When the calcium-zinc pair (Ca_Ga–Zn_Ga) in beta-gallia in C2/m (charge -1, spin 1/2, on the Ga site with 4 O at a mean 1.84 Å and the Ga site with 6 O at a mean 2.00 Å, about C1 symmetry, nucleus: Ga with 4 O at 1.81 to 1.86 Å, 1.86 Å from the atom with the most spin) is calculated with HSE06 (remark: the isotropic part lacks core polarization), the principal value of A(⁶⁹Ga) closest to zero is -76.0 MHz, the intermediate-magnitude principal value of the ⁶⁹Ga hyperfine tensor is -77.8 MHz and the principal value of A(⁶⁹Ga) with the greatest magnitude is -80.1 MHz.

When the arsenic-calcium pair (As_N–Ca_Ga) in gallium(III) nitride (GaN) (charge +2, spin 1/2, about C1 symmetry, nucleus: Ga with 3 N at 1.91 to 1.93 Å and 1 As at 2.36 Å, 2.36 Å from the atom with the most spin) is calculated with HSE06 (remark: the isotropic part lacks core polarization), the principal value of A(⁶⁹Ga) closest to zero is 12.6 MHz, the intermediate-magnitude principal value of the ⁶⁹Ga hyperfine tensor is -22.0 MHz and the principal value of A(⁶⁹Ga) with the greatest magnitude is -23.3 MHz.

We ran HSE06 on sodium substituting for gallium in gallium(III) arsenide (GaAs) (charge -1, spin 1/2, about C3v symmetry, nucleus: Ga with 4 As at 2.44 to 2.45 Å, 5.84 Å from the atom with the most spin, mean of 3 alike) (remark: the isotropic part lacks core polarization) and found that its principal value of A(⁶⁹Ga) closest to zero is 8.16 MHz, its intermediate-magnitude principal value of the ⁶⁹Ga hyperfine tensor is 8.77 MHz and its principal value of A(⁶⁹Ga) with the greatest magnitude is 22.1 MHz.